r2SCAN+rVV10 run on Cl6Cs2KLu (space group Fm-3m) finished: electron band mass = 0.67 m0
r2SCAN run on Ca2FeGe3Ir4 (space group P-4m2) finished: computed E_g = 0.0 eV
r2SCAN run on AuCCoY2 (space group P4/mmm) finished: Y 4d contribution to N(E_F) in states per eV per Y atom = 0.45, Co 3d contribution to N(E_F) in states per eV per Co atom = 0.52, Au 5d contribution to N(E_F) in states per eV per Au atom = 0.058, C 2p contribution to N(E_F) in states per eV per C atom = 0.096
r2SCAN+U run on Ba4NiO12Os2 (space group R-3m) finished: barium 5p occupation number per atom = 5.9, mean energy of the filled barium 5p states measured from the Fermi level = -11.87 eV, nickel 3d occupation number per atom = 8.1, mean energy of the filled nickel 3d states measured from the Fermi level = -4.26 eV, osmium 5d occupation number per atom = 4.8, mean energy of the filled osmium 5d states measured from the Fermi level = -6.45 eV
r2SCAN run on MoSn4Ti (space group I4/mcm) finished: mean Ti Bader volume = 12.2 Å3, mean Mo Bader volume = 18.6 Å3, mean Sn Bader volume = 24.8 Å3
HSE06 run on MnBPO4(OH)2 (space group P3121) finished: computed min. direct gap = 6.02 eV
r2SCAN run on MgNiY2 (space group P4/mmm) finished: wavelength of the dip in reflectivity = 630 nm, minimum reflectance of the dip = 50 %
r2SCAN+U run on HMnO5P (space group P-1) finished: mean atoms-in-molecules (AIM) charge on Mn = 2.13 e, mean atoms-in-molecules (AIM) charge on H = 0.64 e, mean atoms-in-molecules (AIM) charge on P = 3.89 e, mean atoms-in-molecules (AIM) charge on O = -1.33 e
r2SCAN run on Ga2IrLi4Rh (space group P-4m2) finished: mean atoms-in-molecules (AIM) charge on Li = 0.84 e, mean atoms-in-molecules (AIM) charge on Rh = -1.42 e, mean atoms-in-molecules (AIM) charge on Ir = -1.82 e, mean atoms-in-molecules (AIM) charge on Ga = -0.06 e
r2SCAN run on BaCaIn2Pd2 (space group P-3m1) finished: heat of formation = -0.7 eV/atom
r2SCAN+rVV10 shifted to the HSE06 gap run on Cl2CsK (space group R-3m) finished: refractive index in the long-wavelength limit = 1.57, high-frequency dielectric constant = 2.47, optical constant n at 589 nm = 1.59, birefringence in the long-wavelength limit = 0.003, Δn(589 nm) = 0.004, Abbe number (ν_d) = 49
r2SCAN run on PdRhTe (space group Pnma) finished: elastic modulus c44 = 34.0 GPa, elastic modulus c55 = 40.2 GPa, elastic modulus c66 = 24.8 GPa
r2SCAN+rVV10 run on CaCdPb2Te4 (space group P2/m) finished: computed E_g = 0.0 eV
r2SCAN run on CaNpS3 (space group Pnma) finished: computed min. direct gap = 0.86 eV, computed band gap with SOC = 0.78 eV
r2SCAN run on Ag4AlAu4 (space group I4/mmm) finished: modulus of elasticity in shear = 22.2 GPa, Young modulus = 63.0 GPa, Poisson ratio (ν) = 0.42, theoretical density = 13.5 g/cm^3, bulk modulus B = 127 GPa, A_U = 7.8
r2SCAN run on CaO6RuSrY (space group Pc) finished: principal component of the electric field gradient at the strontium site = -4.90 ×10²¹ V/m², quadrupole asymmetry parameter for strontium = 0.22, Sr quadrupolar coupling constant C_Q (absolute value) = 36.1 MHz, highest pure quadrupole resonance frequency of strontium = 6.00 MHz, principal component of the electric field gradient at the calcium site = -2.17 ×10²¹ V/m², quadrupole asymmetry parameter for calcium = 0.39
r2SCAN run on Ruddlesden-Popper Ba2O4Zr (space group I4/mmm) finished: modulus of elasticity in shear = 59.4 GPa, Young modulus = 152 GPa, Poisson ratio (ν) = 0.28, theoretical density = 6.02 g/cm^3, bulk modulus B = 116 GPa, A_U = 0.30
r2SCAN+rVV10 run on SrHgAl2Br8 (space group R-3) finished: electron band mass = 0.58 m0
r2SCAN run on ZrIrCu2 (space group I4/mmm) finished: CIELAB lightness L* = 78, a* coordinate in CIELAB color space = -2, CIELAB b* (+ yellow, − blue) = -3, C* (CIELAB color) = 4
HSE06 run on MnFeSbO6 (space group P42nm) finished: computed min. direct gap = 3.12 eV, computed band gap with SOC = 2.97 eV
r2SCAN run on Ge3La5P (space group P6_3/mcm) finished: lanthanum 5d occupation number per atom = 1.9, lanthanum 4f occupation number per atom = 0.2, mean energy of the filled lanthanum 4f states measured from the Fermi level = -1.27 eV, germanium 4s occupation number per atom = 1.4, mean energy of the filled germanium 4s states measured from the Fermi level = -7.59 eV, germanium 4p occupation number per atom = 3.1
r2SCAN run on Sm5Si3C (space group P63/mcm) finished: shortest Sm–C distance = 2.54 angstrom, shortest Sm–Si distance = 3.09 angstrom
r2SCAN+rVV10 run on Ag3Ba2Bi4Ca (space group P-4m2) finished: volume per atom = 31 Å3/atom
r2SCAN run on NiRh2V (space group P4/mmm) finished: vanadium 3d occupation number per atom = 3.8, mean energy of the filled vanadium 3d states measured from the Fermi level = -2.70 eV, nickel 3d occupation number per atom = 8.7, mean energy of the filled nickel 3d states measured from the Fermi level = -2.23 eV, rhodium 4d occupation number per atom = 8.3, mean energy of the filled rhodium 4d states measured from the Fermi level = -3.31 eV